Calculated properties

ωB97M-V/SMD//B3LYP-D4 with no outer waters predicts that aqueous [TeCl4(H2O)2] (octahedral, singlet) has an intrinsic atomic orbital charge on Te of 1.66 e, a mean intrinsic atomic orbital charge per Cl ligand of -0.47 e, a mean intrinsic atomic orbital charge per water ligand of 0.11 e and an intrinsic atomic orbital charge on the most positive H of 0.433 e.
ωB97M-V/SMD//B3LYP-D4 with no outer waters gives aqueous [Te(OH)6] (octahedral, singlet) an intrinsic atomic orbital charge on Te of 2.83 e, a mean intrinsic atomic orbital charge per hydroxide ligand of -0.47 e and an intrinsic atomic orbital charge on the most positive H of 0.418 e.